First-principles data

We ran r2SCAN+U on orthorhombic Rb3MoF8 in Cmc2_1, #36 and found that its μ0M is 0.056 T.

When tetragonal MgPd15In4 in P4/mmm, #123 is calculated with r²SCAN, the optical reflectivity R at 450 nm is 60 %, the optical reflectivity R at 550 nm is 67 %, the optical reflectivity R at 633 nm is 64 % and the optical reflectivity R at 650 nm is 64 %.

When orthorhombic YScZr2N4 in Imma, #74 is calculated with r²SCAN, the orbital-resolved DOS at EF for Y 4d (eV⁻¹ per Y atom) is 0.25, the orbital-resolved DOS at EF for Sc 3d (eV⁻¹ per Sc atom) is 0.30, the orbital-resolved DOS at EF for Zr 4d (eV⁻¹ per Zr atom) is 0.47 and the orbital-resolved DOS at EF for N 2p (eV⁻¹ per N atom) is 0.085.

When hexagonal Zr3MnAl3Si2 in P-62m, #189 is calculated with r²SCAN, the V/N is 16.8 A^3/atom.

When rhombohedral SrPd3 in R-3m, #166 is calculated with r²SCAN, the ε″ (interband, 3 eV) is 9.7 and the ε″ (interband, 5 eV) is 4.9.

When rhombohedral Ba2AcSbO6 in R-3, #148 is calculated with r²SCAN, the NN Sb–O separation is 2.00 angstrom, the NN Ac–O separation is 2.45 angstrom and the NN Ba–O separation is 2.74 angstrom.

When orthorhombic Y2Rh2Zn in Immm, #71 is calculated with r²SCAN, the stiffness matrix element C11 is 166 GPa, the stiffness matrix element C12 is 103 GPa, the stiffness matrix element C13 is 86.0 GPa, the stiffness matrix element C22 is 188 GPa, the stiffness matrix element C23 is 55.2 GPa and the stiffness matrix element C33 is 176 GPa.

When PbZrO3 in Cm is calculated with r²SCAN, the b-axis hole mass mh,b is 0.52 m0, the hole mass parallel to the c-axis is 0.90 m0 and the a-axis hole effective mass is 1.1 m0.